| formula | space group | system | method | remark | result | lab value |
|---|---|---|---|---|---|---|
| MgCd2ZnS2O2 | Amm2 | P substituting for S (next to 2 Zn), 1 in 8 | LDA | doubtful: it includes the strain energy of another functional's geometry | substitutional energy 2.88 eV | - |
| orthorhombic TiSi (010) | Cmmm | 8.4 Å film | PBEsol | - | near-Fermi-level density of states (DOS, window half-width ≈ 0.2 eV) 0.874 states/eV per atom | - |
| monoclinic Si₅GeN₈ | Cc | point defect Al_Si (site 2 of 5), 1 in 10 | PBEsol | doubtful: the cell isn't fully relaxed | total spin moment ms of the cell 0.499 μB; largest local spin magnetic moment μ_spin 0.127 μB | - |
| monoclinic Si₂CGe (010) | Cm | 8.5 Å film | PBEsol | - | surface energy per unit area 1.13 J m⁻² | - |
| hexagonal GaN (101̄0) | - | 13.8 Å film | r2SCAN | - | valence band maximum below the vacuum level 5.97 eV | GaN (P63mc): ionisation energy = 7.5 eV (p-type; sum of electron affinity and band gap) |
| Sn3ZnO4 | I4mm | - | SevenNet-l3i5 (machine-learned potential) | doubtful: it includes the strain energy of another functional's geometry | formation energy -1.21 eV/atom | - |
| trigonal Ba₂SrTi₃O₉ | P3m1 | - | PBEsol | - | harmonic mean of the directional hole effective masses 1.328 m_0 | - |
| orthorhombic BaSbBr (010) | Fdd2 | 5.1 Å film | PBEsol | - | valence band maximum below the vacuum level 3.65 eV | - |